We ran DFT-r2SCAN on PoO(SeO3) (space group Ima2) and found that its average QTAIM charge of Po is 2.54 e, its average QTAIM charge of Se is 2.10 e and its average QTAIM charge of O is -1.16 e.
When TaCo2Pd (space group P4/mmm, #123) is calculated with DFT-r2SCAN, the product of resistivity and electron mean free path along the least favourable axis is 25.3 ×10⁻¹⁶ Ω m² and the spin polarization of the current is -37 %.
We ran r2SCAN+U on Cr2UO6 (space group P-31m) and found that its C11 is 329 GPa, its C12 is 158 GPa, its C13 is 176 GPa, its C33 is 292 GPa, its C44 is 112 GPa and its C15 is -8.2 GPa.
We ran r2SCAN shifted to the HSE06 gap on K5NpO4(O2)2 (space group I-4, #82) and found that its threshold energy for direct absorption of 1 per micrometer is 2.77 eV, its calculated onset–gap separation (E_onset − E_gap) is 0.01 eV, its threshold energy for direct absorption of 10 per micrometer is 2.77 eV, its direct absorption coefficient at 589 nm is 0.00 per μm and its photovoltaic efficiency limit of a 0.5 μm film from direct optical transitions is 5.2 %.
When Hf4AlP (space group P4/mcc, #124) is calculated with DFT-r2SCAN, the mean imaginary part of the interband dielectric function from 800 to 2500 nm is 33.
We ran DFT-r2SCAN on YNi2As2 (space group P4/nmm, #129) and found that its reflectance (λ = 450 nm) is 49 %, its reflectance (λ = 550 nm) is 51 %, its reflectance (λ = 633 nm) is 47 % and its reflectance (λ = 650 nm) is 47 %.
We ran r2SCAN+U on LiCrBO3 (space group P-1, #2) and found that its m*_DOS (electrons) is 5.0 m0, its effective density of states in the conduction band at 300 K is 2.8e+20 per cm³, its separation between the lowest conduction band and the next one of the same spin is 0.10 eV, its effective hole mass is 5.5 m0, its density of states effective mass of holes is 8.7 m0 and its effective density of states in the valence band at 300 K is 6.4e+20 per cm³.
When Sr5As3F (space group I4/mcm, #140) is calculated with r2SCAN+SOC, the electronic band gap at the r2SCAN+SOC level is 1.25 eV.
When TaNb4Ga3 (space group I4/mcm, #140) is calculated with DFT-r2SCAN, the product of resistivity and electron mean free path along the least favourable axis is 34.9 ×10⁻¹⁶ Ω m².
When Sr2HfMoO6 (space group P21/c, #14) is calculated with r2SCAN+U shifted to the HSE06 gap, the n_∞ is 2.20, the electronic contribution to the dielectric constant is 4.83, the RI at 589 nm is 2.01, the static electronic birefringence is 0.079, the refractive-index anisotropy at 589 nm is 0.449 and the threshold energy for direct absorption of 1 per micrometer is 1.80 eV.
When C2H2BF3IN (space group P21/c, #14) is calculated with r2SCAN+rVV10, the calculated bandgap is 3.1 eV.
We ran DFT-r2SCAN on YNiAuSi2 (space group I-4m2) and found that its shortest Si–Si distance is 2.33 Å, its nearest-neighbour Au–Si distance is 2.43 Å, its nearest-neighbour Ni–Si distance is 2.43 Å and its nearest-neighbour Y–Si distance is 3.10 Å.